Computed values

DFT (PBEsol) gives the (11-20) surface of ilmenite sodium metaantimonate in R-3, No. 148 (slab thickness = 8.0 Å) an EA of 4.98 eV.

DFT (PBE) gives the (10-10) surface of Mn2NiO3 in P-3m1, No. 164 (slab thickness = 8.0 Å) (remark: doubtful) a net magnetization of 1.45 Bohr magnetons per atom.